DFT results

DFT (r2SCAN) run on Mg6Zn5In (P2/m) finished: average atomic basin volume of magnesium from Bader analysis = 6.6 Å³, average atomic basin volume of zinc from Bader analysis = 28.9 Å³, average atomic basin volume of indium from Bader analysis = 35.6 Å³
DFT (r2SCAN) run on Ba6 Cl2 Eu1 F12 (P-6, no. 174) finished: DOS effective mass md* of the conduction band = 0.45 m_0, Nc at 300 K = 7.5e+18 cm^-3, gap to the next-higher conduction band in the same spin channel = 0.62 eV, ΔE from CBM to opposite-spin CBM = 0.06 eV, effective hole mass for density of states calculations = 29 m_0, hole effective density of states (Nv) at 300 K = 3.9e+21 cm^-3